Relaxed structures from a DFT study of an O vacancy near the interface of monoclinic ZrO2(001) on amorphous SiO2

They can include metastable forms and reference structures, such as a clean host or a free molecule. Learned potentials proposed many of the starting structures, and made any amorphous part.

A periodic cell (O355Si78Zr100), relaxed in HSE06:
533
Lattice="11.6852 11.6515 0 -11.4247 11.6515 0 0 0 26.6745" pbc="T T T"
O -0.941 1.85 0.15
O 0.553 4.127 0.097
O 2.901 8.719 0.117
O -3.526 8.909 0.131
O 8.027 8.911 0.128
O -8.057 11.429 0.11
O 3.497 11.429 0.105
O 0.682 15.778 0.098
O 3.03 20.369 0.129
O 1.191 6.816 0.241
O -0.811 13.502 0.154
O 1.32 18.467 0.238
O -5.178 15.842 0.359
O 6.374 15.846 0.36
O 0.608 9.388 0.545
O -8.613 13.959 0.544
O 0.734 21.042 0.533
O -1.817 5.361 0.57
O 2.943 13.958 0.551
O -1.688 17.011 0.561
Zr -5.786 11.498 0.685
Zr 5.77 11.502 0.682
O -3.898 11.933 0.658
O 7.654 11.941 0.651
O -6.078 7.094 0.828
O 5.482 7.099 0.811
Zr 3.563 6.839 1.016
Zr -1.458 9.086 1.012
Zr 3.685 18.489 1.021
Zr -1.331 20.737 1.007
Zr 0.814 2.257 1.276
Zr -3.712 4.527 1.292
Zr 0.945 13.906 1.282
Zr -3.58 16.174 1.291
Zr -2.217 12.45 1.446
Zr 9.336 12.453 1.441
Zr -6.633 14.877 1.429
Zr 4.922 14.881 1.431
Zr 0.15 5.646 1.627
Zr -9.112 10.193 1.585
Zr 2.452 10.195 1.577
Zr 0.277 17.296 1.622
Zr -4.676 8.059 1.703
Zr 6.875 8.062 1.7
O 3.693 4.938 1.808
O -10.203 11.98 1.822
O 1.348 11.974 1.82
O 3.811 16.589 1.807
O -5.626 9.823 1.918
O 5.933 9.831 1.917
O -3.028 14.365 1.859
O 8.529 14.37 1.857
O -0.8 7.433 2.068
O -0.683 19.076 2.053
O -1.342 10.792 2.443
O 10.203 10.795 2.436
O -5.91 13.13 2.396
O 5.648 13.137 2.396
O -3.74 6.231 2.506
O -3.625 17.88 2.499
O 0.914 3.818 2.587
O -8.237 8.457 2.612
O 3.341 8.463 2.586
O 1.053 15.477 2.588
O -0.628 1.761 2.787
O 1.745 6.311 2.835
O -2.846 8.739 2.756
O 8.705 8.737 2.752
O -7.65 11.056 2.822
O 3.91 11.069 2.81
O -0.493 13.414 2.791
O 1.875 17.983 2.837
O -5.052 15.699 2.877
O 6.506 15.706 2.877
O -1.116 5.19 3.289
O 1.298 9.842 3.334
O -3.22 12.22 3.322
O 8.331 12.224 3.319
O -7.861 14.528 3.263
O 3.709 14.542 3.275
O -1.007 16.823 3.263
O 1.392 21.479 3.299
O -5.611 7.659 3.532
O 5.928 7.66 3.528
Zr 2.658 4.658 3.745
Zr -11.198 11.662 3.703
Zr 0.369 11.662 3.715
Zr -4.208 13.972 3.741
Zr 7.346 13.975 3.74
Zr 2.794 16.317 3.747
Zr -1.959 7.055 3.768
Zr -6.662 9.44 3.788
Zr 4.883 9.45 3.777
Zr -1.84 18.692 3.754
Zr 1.786 8.019 4.146
Zr -2.801 10.4 4.131
Zr 8.743 10.401 4.127
Zr -7.415 12.725 4.056
Zr 4.144 12.729 4.057
Zr -0.601 3.394 4.197
Zr -5.17 5.756 4.212
Zr -0.47 15.048 4.196
Zr -5.052 17.407 4.205
Zr 1.927 19.668 4.164
O 2.096 12.478 4.44
O 4.374 5.433 4.523
O -4.822 10.11 4.506
O 6.724 10.112 4.502
O -9.463 12.441 4.456
O 4.51 17.088 4.523
O -2.612 3.066 4.554
O -0.195 7.688 4.623
O -2.482 14.713 4.557
O -0.09 19.263 4.612
O 1.308 3.666 5.145
O -0.923 10.661 5.083
O 10.623 10.657 5.078
O -5.524 12.994 5.069
O 6.032 12.999 5.069
O 1.443 15.331 5.147
O -3.269 5.995 5.161
O -7.885 8.333 5.197
O 3.598 8.374 5.196
O -3.153 17.645 5.156
O -0.295 1.478 5.387
O 2.107 6.1 5.449
O -2.486 8.448 5.424
O -7.111 10.809 5.392
O 4.436 10.814 5.382
O -0.161 13.138 5.39
O -4.745 15.46 5.438
O 6.813 15.463 5.438
O -2.371 20.101 5.417
O 2.24 17.776 5.452
O -7.802 13.729 5.939
O -0.972 4.432 6
O -3.201 11.418 5.956
O 8.349 11.411 5.958
O 3.755 13.719 5.951
O -0.842 16.09 5.995
O 1.508 20.712 5.95
O -5.54 6.664 6.095
O 5.996 6.674 6.084
Zr 1.612 1.746 6.335
Zr -5.206 11.047 6.343
Zr 6.337 11.048 6.339
Zr 1.745 13.406 6.332
Zr -2.999 4.09 6.4
Zr 3.958 6.398 6.425
Zr -0.57 8.689 6.405
Zr -2.87 15.742 6.398
Zr 4.104 18.062 6.425
Zr -0.473 20.336 6.393
Zr -1.443 12.081 6.741
Zr 10.11 12.073 6.744
Zr -6.065 14.424 6.749
Zr 0.785 5.1 6.824
Zr -3.776 7.412 6.833
Zr -8.417 9.737 6.783
Zr 3.096 9.717 6.753
Zr 5.493 14.429 6.752
Zr 0.914 16.761 6.825
Zr -3.663 19.06 6.826
O 2.125 11.506 7.037
O 6.794 9.202 7.147
O -9.381 11.541 7.088
O 4.418 4.577 7.19
O -4.754 9.204 7.156
O -2.36 13.92 7.192
O 9.19 13.914 7.187
O 4.547 16.229 7.189
O -0.122 6.916 7.279
O -0.001 18.566 7.287
O -0.6 10.385 7.666
O -5.179 12.72 7.694
O 6.376 12.723 7.692
O -0.469 22.023 7.677
O 1.656 3.389 7.757
O -2.92 5.712 7.816
O -7.526 8.034 7.807
O 4.011 8.039 7.795
O 1.784 15.046 7.755
O -2.795 17.365 7.811
O 0.118 1.29 8.002
O -6.71 10.598 7.979
O 4.849 10.602 7.974
O 0.256 12.942 8.003
O -4.331 15.302 8.042
O 7.225 15.303 8.043
O 2.482 5.948 8.078
O -2.109 8.248 8.111
O 2.615 17.612 8.083
O -1.979 19.903 8.086
O 1.915 9.321 8.434
O 2.148 21.029 8.542
O -2.545 11.738 8.554
O 9.011 11.736 8.556
O -7.12 14.104 8.577
O 4.436 14.107 8.579
O -0.321 4.743 8.664
O -4.84 7.093 8.732
O 6.706 7.091 8.72
O -0.191 16.397 8.664
Zr -10.451 11.207 8.93
Zr 1.09 11.196 8.912
Zr 3.35 4.239 9.024
Zr -5.834 8.88 8.993
Zr 5.718 8.886 8.979
Zr -3.445 13.546 8.954
Zr 8.111 13.545 8.953
Zr 3.481 15.896 9.023
Zr -1.239 6.567 9.131
Zr -1.107 18.221 9.127
Zr -6.689 12.259 9.322
Zr 4.869 12.257 9.311
Zr 0.155 2.924 9.419
Zr -2.114 9.927 9.389
Zr 9.449 9.925 9.389
Zr 0.286 14.576 9.418
Zr -4.398 5.255 9.478
Zr 2.499 7.618 9.469
Zr -4.268 16.908 9.474
Zr 2.641 19.275 9.489
O -8.695 11.901 9.712
O 2.856 11.88 9.683
O -4.098 9.603 9.788
O 7.459 9.597 9.781
O -1.839 2.443 9.937
O -1.708 14.091 9.938
O -6.281 16.58 9.914
O 5.275 16.583 9.915
O 0.534 7.15 9.97
O 0.668 18.814 9.968
O -0.234 10.224 10.227
O -0.098 21.877 10.235
O -4.798 12.509 10.294
O 6.758 12.507 10.291
O 2.152 14.856 10.348
O 2.022 3.207 10.352
O -2.541 5.419 10.449
O -7.116 7.806 10.431
O 4.432 7.806 10.414
O -2.411 17.071 10.445
O 0.477 0.99 10.61
O -6.361 10.303 10.567
O 5.197 10.303 10.557
O 0.608 12.638 10.601
O -4.021 14.967 10.578
O 7.533 14.965 10.579
O 2.86 5.638 10.669
O 2.994 17.283 10.678
O -1.773 7.958 10.804
O -1.642 19.61 10.796
O 2.119 8.938 11.088
O -7.077 13.286 11.108
O 4.474 13.275 11.101
O 2.25 20.57 11.146
O -2.523 11.044 11.186
O 9.033 11.042 11.183
O -0.222 3.907 11.302
O -0.092 15.559 11.299
Zr -2.272 3.656 11.646
O -4.806 6.185 11.588
Zr -9.089 12.863 11.584
Zr 2.466 12.86 11.568
Zr -2.142 15.308 11.643
O -4.678 17.843 11.581
Zr 4.745 5.974 11.668
Zr -4.436 10.54 11.666
Zr 7.121 10.537 11.659
Zr 4.877 17.619 11.678
Zr 0.107 8.323 11.754
Zr -5.254 13.874 11.829
Zr 6.299 13.869 11.827
Zr 0.241 19.967 11.764
Zr -7.687 9.542 11.936
Zr 3.865 9.544 11.915
Zr -0.726 11.635 11.881
Zr 10.829 11.628 11.886
Zr 1.566 4.631 12.069
Zr 1.695 16.277 12.075
O -3.959 8.836 12.439
O 7.599 8.836 12.437
O -8.511 11.23 12.379
O 3.034 11.225 12.364
Zr -3.081 7.099 12.465
O -6.393 15.527 12.541
O 5.16 15.521 12.54
Zr -2.951 18.75 12.463
O 1.476 6.96 12.6
O 1.602 18.583 12.608
O -0.469 9.92 12.731
O -0.345 21.565 12.737
O 2.565 2.917 12.903
O -4.184 12.343 12.93
O 7.371 12.339 12.927
O -1.738 13.3 12.882
O 9.817 13.297 12.883
O 2.694 14.558 12.898
O -7.545 7.781 13.046
O 4.009 7.795 13.034
O -6.063 10.611 13.137
O 5.488 10.611 13.125
O -3.756 14.744 13.088
O 7.798 14.741 13.086
O -1.995 16.626 13.148
O -2.12 4.974 13.15
O -0.99 7.119 13.25
O -10.745 12.269 13.223
O 0.808 12.274 13.218
O -0.859 18.765 13.25
O 3.304 5.464 13.303
O 3.435 17.102 13.314
Si 2.728 6.953 13.616
O 4.922 13.254 13.644
Si -7.398 14.768 13.589
Si 4.154 14.761 13.587
Si 2.857 18.591 13.623
O 0.482 4.847 13.678
O -6.635 13.258 13.651
Si -3.141 13.371 13.701
Si 8.413 13.368 13.699
O 0.603 16.479 13.682
Si -0.881 5.627 13.988
Si -0.754 17.271 13.988
O 1.585 9.88 14.307
Si -6.38 11.711 14.279
Si 5.176 11.708 14.272
O 1.716 21.528 14.31
O -3.27 18.655 14.448
O -3.398 7.003 14.45
Si -10.741 11.337 14.53
Si 0.813 11.34 14.525
O 2.304 7.464 15.096
O -0.689 11.063 15.118
O 10.866 11.062 15.122
O -7.632 11.164 15.098
O 3.92 11.165 15.088
O -7.476 15.227 15.091
O 4.071 15.211 15.092
O 2.429 19.109 15.1
O -3.229 13.347 15.325
O 8.323 13.344 15.323
O -5.289 11.906 15.441
O 6.264 11.901 15.436
O -1.042 5.403 15.588
Si 1.633 8.86 15.581
O -0.917 17.051 15.588
Si 1.762 20.507 15.584
O -2.479 9.148 15.675
O 9.075 9.147 15.674
O -9.932 11.999 15.788
O 1.623 12.003 15.783
Si -3.224 7.706 15.877
Si -3.095 19.357 15.876
O 0.102 8.724 16.06
Si -1.094 9.835 16.105
O 0.23 20.374 16.062
Si -0.966 21.484 16.107
Si -8.637 11.187 16.342
Si 2.918 11.191 16.335
Si -4.533 13.039 16.29
Si 7.018 13.035 16.287
O -4.672 7.908 16.54
O 6.881 7.907 16.54
O -5.431 14.387 16.517
O 6.12 14.382 16.517
Si -6.822 15.239 16.553
Si 4.729 15.236 16.552
O -9.04 9.645 16.7
O 2.516 9.65 16.696
O 4.756 5.152 16.906
O 4.882 16.803 16.898
Si -1.184 5.859 17.13
O -2.412 6.901 17.053
Si -1.055 17.509 17.13
O -2.282 18.553 17.052
O -7.931 14.584 17.517
O 3.623 14.589 17.525
O 0.187 6.569 17.614
O -1.21 10.414 17.592
O 10.342 10.409 17.594
O -8.012 11.937 17.613
O 3.546 11.943 17.604
O 0.317 18.217 17.611
O -6.907 7.73 17.718
O 4.648 7.731 17.721
O -4.206 12.405 17.739
O 7.346 12.403 17.737
Si -5.408 8.36 17.886
Si 6.147 8.359 17.887
Si 4.227 6.189 18.037
O -5.193 9.952 17.985
O 6.364 9.95 17.987
Si 4.358 17.839 18.032
O -1.422 4.693 18.273
O 2.646 6.084 18.268
O -1.293 16.345 18.274
O 2.778 17.736 18.268
Si -8.351 13.313 18.403
Si 3.203 13.313 18.403
O 1.634 13.314 18.75
O 1.505 1.669 18.751
Si -4.477 11.169 18.779
Si 7.078 11.169 18.78
Si 1.194 6.433 18.862
Si 1.324 18.084 18.86
Si -1.419 10.707 19.151
Si 10.135 10.708 19.153
O -4.862 7.745 19.295
O 6.695 7.742 19.295
O 5.005 5.718 19.368
O -3.023 10.803 19.419
O 8.532 10.807 19.421
O 5.14 17.367 19.361
O -0.636 12.067 19.519
O 10.922 12.068 19.515
O 1.258 7.805 19.691
O -7.425 13.376 19.708
O 4.126 13.371 19.709
O 1.386 19.458 19.688
Si -0.751 4.407 19.754
O 0.626 5.261 19.82
Si -0.621 16.059 19.754
O 0.757 16.912 19.82
Si 0.387 1.473 19.909
O -5.543 11.511 19.942
O 6.011 11.511 19.944
Si 0.517 13.123 19.91
O -0.737 9.525 20.029
O -0.607 21.178 20.033
O -0.389 2.871 20.054
O -0.257 14.523 20.053
Si -5.375 6.479 20.157
Si 6.181 6.478 20.159
O -4.137 5.49 20.401
O -4.008 17.138 20.399
O -9.731 10.202 20.516
O 1.824 10.203 20.517
Si 0.706 9.018 20.575
Si 0.837 20.669 20.575
Si -6.587 12.456 20.727
Si 4.966 12.455 20.729
O -1.724 4.843 20.975
O -1.594 16.495 20.976
O -10.242 12.636 21.256
O 1.314 12.637 21.257
Si -3.184 5.02 21.615
O -6.04 6.874 21.59
O 5.52 6.875 21.593
Si -9.338 11.323 21.634
Si 2.216 11.323 21.636
O -7.736 11.648 21.579
O 3.819 11.647 21.582
O -5.615 13.421 21.569
O 5.938 13.422 21.569
Si -3.054 16.67 21.613
O 0.551 8.58 22.132
O -6.157 15.911 22.099
O 5.396 15.912 22.101
O 0.685 20.231 22.132
O -3.651 15.255 22.202
O 7.902 15.256 22.201
Si -5.16 14.684 22.442
Si 6.393 14.685 22.442
Si 5.093 5.761 22.688
Si 5.223 17.414 22.688
O -3.192 6.195 22.757
O -3.065 17.848 22.753
O -9.797 10.693 23.078
O 1.755 10.692 23.08
O 3.602 5.882 23.236
O 3.733 17.536 23.24
Si 0.777 9.43 23.49
Si 0.911 21.081 23.49
O -5.476 5.915 23.961
O -0.646 9.931 24.047
O -5.346 14.146 23.967
O 6.208 14.146 23.967
O -5.348 17.565 23.962
O -0.51 21.581 24.048
Si -4.062 6.656 24.063
Si -3.934 18.308 24.06
O -4.306 8.23 24.32
O 7.244 8.23 24.318
O -1.189 12.366 24.447
O 10.367 12.365 24.442
O -0.2 3.007 24.523
O 1.741 4.706 24.461
O -0.072 14.66 24.525
O 1.873 16.356 24.465
O -3.151 10.486 24.576
O 8.405 10.483 24.57
Si 3.251 5.203 24.672
O 1.356 8.498 24.679
O -7.864 13.112 24.681
O 3.688 13.118 24.682
Si 3.382 16.857 24.675
O 1.496 20.15 24.677
O -0.729 5.534 24.86
Si -1.631 10.867 24.897
Si 9.925 10.865 24.893
O -0.596 17.187 24.856
Si -6.585 14.106 24.984
Si 4.97 14.11 24.985
O -7.239 15.573 25.035
O 4.319 15.577 25.037
Si 0.358 4.388 25.164
Si 0.488 16.04 25.164
Si -0.344 1.628 25.306
Si -0.215 13.282 25.31
O -3.297 6.079 25.373
Si -4.16 9.48 25.362
Si 7.393 9.481 25.358
O -3.166 17.73 25.367
O 3.469 6.235 25.839
O -5.491 10.277 25.784
O 6.064 10.281 25.781
O -10.268 12.732 25.754
O 1.287 12.737 25.758
O 3.601 17.889 25.843
Si -1.762 6.257 25.867
Si -1.633 17.91 25.86
O -1.316 7.768 26.11
Si -8.634 12.759 26.068
Si 2.921 12.763 26.07
O -1.189 19.422 26.1
Si 1.402 8.297 26.279
Si 1.532 19.949 26.277
O -6.153 13.51 26.446
O 5.401 13.514 26.446
O -1.489 10.847 26.515
O 10.062 10.85 26.512
